DFT results

With DFT-r2SCAN, we obtain for GeZn2 in Fm-3m, #225 (in the unit cell of Zn2Si) (remark: without LO-TO splitting) a highest phonon wavenumber at q = 0 (without LO–TO splitting) of 189 cm-1.
Calculations on TaTiN2 in P31m with BEEF-vdW yield a ΔE_f of -1.24 eV per atom.
With optB88-vdW, we obtain for HfNbRuZn in I4/mmm (remark: doubtful: it relaxed to a cell whose proportions differ from the given one's by over 8%) a V/N of 16.7 Å³ per atom.
Calculations on Al4GeP4Si3 in Cm, #8 with DFT-HSE06 yield a hole effective mass (harmonic mean over directions) of 0.284 m₀, a modulus of rigidity (Hill average) of 54.10 GPa, a Young's modulus (Voigt–Reuss–Hill average) of 135.0 GPa, a maximum zone-centre phonon frequency ω_max of the modelled cell of 496.8 cm-1, an alloy formation enthalpy from the R3m parent compounds AlSiP and AlGeP of 8.158 meV/atom and a ν_VRH of 0.248.
With DFT-PBEsol, we obtain for Ta2CrRh9 in P-3m1 a mean density of states in a window of roughly ±0.4 eV centred on E_F of 0.806 states/eV per atom, an electron spin polarization in an energy window around E_F of 26.28 %, a modulus of rigidity (Hill average) of 167.9 GPa, a Young's modulus (Voigt–Reuss–Hill average) of 420.6 GPa, an elastic stiffness coefficient c11 of 533.9 GPa and an elastic stiffness coefficient c12 of 171.7 GPa.
Calculations on AgF4H2K in I422, #97 with vdW-DF2 (remark: without LO-TO splitting) yield a highest phonon wavenumber at q = 0 (without LO–TO splitting) of 1302 cm-1.
With r²SCAN+SOC, we obtain for KZrF5 in Immm (remark: doubtful) a m_e* of 2.83 m₀.
Calculations on GaInN4Sc2 in Amm2, #38 (uniaxial strain ε = -3.6% along [100]) with WC yield a computed minimum direct energy gap of 1.864 eV.
Calculations on AlNbNi2 in P63/mmc, #194 with SevenNet-0 (machine-learned potential) yield an incompressibility of 183 GPa.
Calculations on CdLiRbS2 in P3m1, #156 with MS1 yield a m_e* of 0.25 m₀.
With DFT-HSE06, we obtain for Ag2HgS3SiTe in Cm, #8 a length of lattice vector a of 8.251 Å, a b of 8.031 Å, a cell parameter along the c axis of 7.156 Å, a calculated density of 5.633 g/cm³, a ⟨d_NN⟩ of 2.345 Å and an angle between the a and c axes of the conventional cell of 123.8 degrees.
With PBEsol on HSE06 bands+SOC, we obtain for wurtzite AsB (uniaxial strain ε = -3% along [0001]) a μ_n (directional avg., T = 300 K) of 635.9 cm²/Vs, an electron mobility along the stress direction at 300 K of 213.4 cm²/Vs and a mean electron mobility transverse to the applied stress at 300 K of 847.1 cm²/Vs.